DFT results

PbSi5C4Ge2 (space group P3m1) by r2SCAN -> ρ_calc 5.071 g/cm^3, mean nearest-neighbor separation 1.983 Å, unit-cell edge length a 3.435 Å, cell parameter along the c axis 17.34 Å, average Pb-site bond length (3 nearest neighbors) 2.195 Å
NaCl-type AsGa by PBEsol -> ρ_calc 6.431 g/cm^3, mean nearest-neighbor separation 2.653 Å, unit-cell edge length a 5.306 Å, minimum distance from Ga to any other atom 2.653 Å; vs observed: AsGa (F-43m): density = 5.32 g/cm³ (semi-insulating)
BaBiNa (space group F-43m, cubic) by r2SCAN -> ρ_calc 4.735 g/cm^3, mean nearest-neighbor separation 3.478 Å, unit-cell edge length a 8.031 Å, average Bi-site bond length (8 nearest neighbors) 3.478 Å
CaGa2N2P2Si (space group Fmm2, orthorhombic) by r2SCAN -> ρ_calc 3.840 g/cm^3, mean nearest-neighbor separation 2.042 Å, unit-cell edge length a 7.163 Å, b 7.717 Å, cell parameter along the c axis 9.312 Å, mean shortest distance from N to any other atom 1.754 Å
Mo5NbRu2 (space group I4/mmm, tetragonal) by r2SCAN -> ρ_calc 10.44 g/cm^3, mean nearest-neighbor separation 2.715 Å, unit-cell edge length a 6.285 Å, cell parameter along the c axis 6.240 Å, average Ru-site bond length (8 nearest neighbors) 2.715 Å
Al5Nb (space group R-3c, rhombohedral) by r2SCAN -> ρ_calc 3.927 g/cm^3, mean nearest-neighbor separation 2.738 Å, unit-cell edge length a 5.012 Å, cell parameter along the c axis 26.57 Å, average Nb-site bond length (12 nearest neighbors) 2.828 Å
Mo3TaTi (space group I4mm, tetragonal) by r2SCAN -> ρ_calc 10.68 g/cm^3, mean nearest-neighbor separation 2.718 Å, unit-cell edge length a 3.176 Å, cell parameter along the c axis 15.93 Å, average Ti-site bond length (8 nearest neighbors) 2.766 Å
CuGa3Mg2 (space group Pmm2, orthorhombic) by r2SCAN -> ρ_calc 5.238 g/cm^3, mean nearest-neighbor separation 2.578 Å, average Cu-site bond length (11 nearest neighbors) 2.812 Å